Calculated properties

- NiFeCa₂O₆ in P4/mmm: GGA-PBEsol net magnetic moment μ 0.36 μ_B/atom
- VWO5 in I4mm: GGA-PBE (remark: doubtful) net magnetic moment μ 0.03 μ_B/atom
- NiCo₂V₃Si₃ in P3m1: LDA net magnetic moment μ 0.00 μ_B/atom
- Ni in Fm3̄m, uniaxial strain ∥ [110]: -2.25%, transverse dimensions constant: GGA-PBE net magnetic moment μ 0.67 μ_B/atom; vs experiment: unstrained Ni (fcc, Fm-3m): saturation moment per atom 0.61 μB (298 K)
- Ni₂PdFe in R3m, uniaxially strained by -1% along [0001]: WC net magnetic moment μ 1.09 μ_B/atom
- CuAlSn2O6 in Pmm2: HSE03 net magnetic moment μ 0.01 μ_B/atom
- MnCo2 in Fd-3m: WC net magnetic moment μ 2.19 μ_B/atom
- V₃SbF₁₂ in Im3̄m: r²SCAN net magnetic moment μ 0.38 μ_B/atom
- Rh2PtNi in P3m1: LDA net magnetic moment μ 0.17 μ_B/atom
- rhombohedral FeLaO₃ in R3̄c: HSE06 net magnetic moment μ 0.00 μ_B/atom; vs experiment: FeLaO3 (orthorhombic perovskite, Pnma): saturation moment per atom 0.0088 μB (single crystal, in a saturating field, weak ferromagnetic moment of canted antiferromagnet)
- FePtNi2 in Pmmm: r2SCAN+rVV10 net magnetic moment μ 1.22 μ_B/atom
- CuNiO4, sheet: LDA net magnetic moment μ 0.00 μ_B/atom
- TiMoS2Te2 in P-6m2, -0.75% biaxial strain in the (0001) plane: PBE+D3(BJ) net magnetic moment μ 0.04 μ_B/atom
- MnFeB8 in P2/m: revPBE net magnetic moment μ 0.05 μ_B/atom
- Mn₃La₃Sb₄ in Fdd2: GGA-PBE net magnetic moment μ 0.00 μ_B/atom
- V₂Sr₂Ba₂O₉ in P6₃/m: PBE+U net magnetic moment μ 0.00 μ_B/atom